DFT results

vacuum-separated HfO2 (-111) slab containing 6 cation layers and constructed from the monoclinic structure (space group P21/c), adsorbate-free, 1 Mg substituted for Hf and 1 O removed per 44 Å² cell, Mg at surface cation sites; one-shot HSE06 on r²SCAN+rVV10 orbitals and geometries (remark: the same calculation in r2SCAN+rVV10 missed its lab check); segregation energy from the film's middle (negative if favorable) -1.703 eV per Mg
free-standing α-Al2O3(10-10) slab (corundum, R-3c) with 8 cation layers, indexed on a 4.8 × 4.8 × 13.0 Å cell, 2×1 cell, bare, doped with 2 Mg for Al and 1 O vacancy per 123 Å² cell, dopants in the outermost cation layer; r²SCAN+rVV10 (remark: this method missed its lab check); segregation energy from the film's middle (negative if favorable) -0.697 eV per Mg